Computed values

Task: estimate the DFT-r2SCAN result for tetragonal Al₂Pt₉Cr (P4/mmm).
Answer: energy of formation -0.59 eV/atom

Q: What does DFT-r2SCAN give for monoclinic Ga₇Pd₄La₃ (C2/m)?
A: The energy of formation is -0.79 eV/atom.

Q: What does DFT-r2SCAN give for ZrIrPdCu (Pmmm)?
A: The energy of formation is -0.62 eV/atom.

Q: What does DFT-r2SCAN give for Ca2Pt3Ga4Ge (P-4m2)?
A: The energy of formation is -0.80 eV/atom.

Q: What does DFT-r2SCAN give for rhombohedral RhAcH₆ (R3̄m)?
A: The energy of formation is -0.57 eV/atom.

Task: estimate the r²SCAN+rVV10 result for monoclinic In₂CuSe₂S₂ (C2).
Answer: energy of formation -0.52 eV/atom

Task: estimate the DFT-r2SCAN result for cubic AlFeMnHf (F4̄3m).
Answer: energy of formation -0.23 eV/atom

Task: estimate the r²SCAN+rVV10 result for Fr3MgH5 (I4/mcm).
Answer: energy of formation -0.30 eV/atom

Q: What does DFT-r2SCAN give for orthorhombic Zn₂RhSc₃ (Cmmm)?
A: The energy of formation is -0.62 eV/atom.

Q: What does DFT-r2SCAN give for orthorhombic AgSr₂F₈ (Immm)?
A: The energy of formation is -2.73 eV/atom.

Q: What does DFT-r2SCAN give for tetragonal ZnPt₄Mg₂Si₃ (P4̄m2)?
A: The energy of formation is -0.68 eV/atom.

Task: estimate the DFT-r2SCAN result for tetragonal RuBaSi (P4/nmm).
Answer: energy of formation -0.63 eV/atom

Task: estimate the r²SCAN+rVV10 result for FrRb2Sb (Fm-3m).
Answer: energy of formation -0.54 eV/atom

Q: What does r²SCAN+rVV10 give for Sr2GeBr6 (P21/c)?
A: The energy of formation is -1.79 eV/atom.

Task: estimate the r²SCAN+U result for orthorhombic RuCoO₄ (Pnc2).
Answer: energy of formation -1.12 eV/atom

Q: What does DFT-r2SCAN give for EuGa2 (P6/mmm)?
A: The energy of formation is -0.64 eV/atom.

Q: What does DFT-r2SCAN give for tetragonal Cu₄Pd₁₅Cr (P4/mmm)?
A: The energy of formation is -0.08 eV/atom.

Q: What does r²SCAN+rVV10 give for monoclinic La₆Si₂AsTe₃ (C2/m)?
A: The energy of formation is -1.56 eV/atom.

Q: What does r²SCAN+rVV10 give for trigonal Pt₂SrBaAs₂ (P3̄m1)?
A: The energy of formation is -1.13 eV/atom.

Q: What does r²SCAN+U give for cubic Ti₂Ca₃Si₃O₁₂ (Ia3̄d)?
A: The energy of formation is -3.36 eV/atom.

Task: estimate the DFT-r2SCAN result for trigonal Pd₂AgCs₃F₉ (P3̄m1).
Answer: energy of formation -2.13 eV/atom

Task: estimate the DFT-r2SCAN result for tetragonal AlAgRb₂H₆ (I4/mmm).
Answer: energy of formation -0.18 eV/atom

Q: What does r²SCAN+rVV10 give for monoclinic Y₂NdTl₃Se₆ (C2/m)?
A: The energy of formation is -1.60 eV/atom.

Task: estimate the DFT-r2SCAN result for rhombohedral BiY₃Na₄O₈ (R3̄m).
Answer: energy of formation -2.63 eV/atom